- Ni2MnIn (Fm-3m), (110) surface, 4.3 Å film: GGA-PBEsol net magnetic moment 1.15 μB/atom
- MnCl3 (P3212), sheet, 1 layer: rVV10 (remark: not the ground state) net magnetic moment 1.00 μB/atom